Q: What does r2SCAN+rVV10 give for a C atom (in a molecule with no bond to the surface; bonded to 4 C) of intact adsorbed tBuCOOH on β-Si3N4(0001) with 6.0 NH2 and 6.0 NH per nm² (coverage 0.67 per nm²)?
A: The d$_{min}$(C–C) is 1.53 Å, the maximum C–C bond length is 1.54 Å and the vertical distance above the highest heavy atom of the adsorbate-free surface is 3.4 Å.

Q: What does r2SCAN+rVV10 give for a surface C atom (bonded to 3 C, and to Hf of the adsorbate; 0.1 Å above the adsorbate-free surface's top heavy atom) beside reacted Hf(NMe2)4 (split into C8H23HfN4 (on C) and H (on C)) on bare diamond(100), with symmetric dimers (2×1) (coverage 0.99 per nm²) (remark: other products may be lower)?
A: The d$_{min}$(C–C) is 1.53 Å, the maximum C–C bond length is 1.63 Å and the carbon–hafnium bond distance to the adsorbate is 2.32 Å.